Simulation summary

We ran MACE-MPA-0 (machine-learned potential) on NbTi2ZrSi8 in No. 25 and found that its lowest optical phonon at the zone centre (negative if imaginary) is 80.59 cm⁻¹.
We ran DFT-PBE on Ni6FeMn in No. 123 (-3% (001) biaxial strain) and found that its density of states within about 0.2 eV of the Fermi level is 0.743 states/eV per atom, its spin polarisation near the Fermi level is -33.48 % and its largest spin moment on one atom is 3.079 μB.
When VHf2CN2 in No. 164 is calculated with SevenNet-0 (machine-learned potential), the volume is 11.1 Å³/atom.
When ordered In0.75Ga0.25Te0.25Se0.75 in No. 156 (+2% axial strain in the [0001] direction) is calculated with HSE06@PBE, the calculated smallest direct gap is 1.071 eV.
When ordered AlSe0.5S0.5 in No. 31 (+0.5% axial strain in the [001] direction) is calculated with DFT-PBE, the lowest optical phonon at the zone centre (negative if imaginary) is 62.60 cm⁻¹ and the mean electronic relative permittivity is 6.219.
When CoMgCr4O8 in F-43m is calculated with DFT-r2SCAN (remark: not the ground state), the magnetic moment is 1.07 μB/atom.
When ordered Na0.5Li0.5NbO3 in No. 146 (-3% axial strain in the [0001] direction) is calculated with SevenNet-0 (machine-learned potential), the volume is 11.8 Å³/atom.
As measured, Co (P63/mmc) has a shear modulus of 80 GPa (298 K) and a Poisson's ratio of 0.3. As measured, Co (fcc + hcp) has a transverse speed of sound of 2.98 km/s (polycrystal, cast, mixed 33% fcc and 67% hcp). As measured, Co (hcp, P63/mmc) has a longitudinal speed of sound of 5798 m/s (polycrystal). As measured, Co (hex, P63/mmc) has a Debye temperature of 385 K. As measured, Co (α (hexagonal), P63/mmc) has a Young's modulus of 215 GPa (293 K). When Co in Im-3m is calculated with DFT-r2SCAN (remark: doubtful: the cell is unstable against strain in DFT), the shear modulus (Hill average) is 100.9 GPa, the Young's modulus (Hill average) is 259.4 GPa, the Poisson's ratio (Hill average) is 0.286, the longitudinal speed of sound in a polycrystal is 6.138 km/s, the transverse speed of sound in a polycrystal is 3.362 km/s and the elastic Debye temperature is 502.4 K.
We ran TPSS on WTaCSi in No. 160 (using the TaNbCSi cell parameters) and found that its density of states within about 0.2 eV of the Fermi level is 0.723 states/eV per atom and its mean Fermi velocity is 4.108 10⁵ m/s.
When ZrHfSrPbO6 in No. 216 is calculated with SevenNet-0 (machine-learned potential), the volume is 14.6 Å³/atom.
We ran MACE-MPA-0 (machine-learned potential) on ScYO3 in No. 161 (using the YLuO3 cell parameters) and found that its lowest optical phonon at the zone centre (negative if imaginary) is 135.7 cm⁻¹.
When SnCdO3 in No. 8 is calculated with DFT (LDA), the formation energy is -1.48 eV/atom.
We ran DFT-PBE on AlSc4N5 in R-3m and found that its calculated smallest direct gap is 1.333 eV.
When ordered Cd0.2Hg0.2Zn0.6S in No. 160 (+1.6% (0001) biaxial strain) is calculated with PET-OMat-S (machine-learned potential), the volume is 23.1 Å³/atom.
When ordered Hg0.25Zn0.75Te in No. 156 is calculated with DFT-PBEsol (remark: doubtful: the gap is so narrow that the bands may be inverted), the electron effective mass is 0.03 m_e.
When Na6CO in No. 187 is calculated with DFT-r2SCAN, the density of states within about 0.2 eV of the Fermi level is 0.290 states/eV per atom.